Task: estimate the r²SCAN result for a Zn atom (bonded to 3 O and 1 H; to 4 O without the defect; 1.57 Å from the defect) at an O vacancy holding one H (charge -1; as H on metal; the missing O was bonded to 2 Ga and 1 Zn; nearest metals Zn at 1.6 Å, Ga at 1.8 Å, Ga at 1.9 Å, Zn at 3.2 Å and In at 3.3 Å) in amorphous InGaZnO₄ (a-InGaZnO₄) (remark: not checked against measurements; a learned potential made the glass; it may ionize in a larger cell; metals trap two of the electrons, and in HSE06 such forms are almost never as stable as charge +1; without the cell's charged background, about 0.2 eV higher per unit of positive charge; with the core hole its sign may differ).
Answer: initial-state Zn 1s core-level binding energy shift relative to the Zn average in the defect-free film 0.71 eV and initial-state ΔBE(Zn 1s) vs. the same atom without the defect 0.66 eV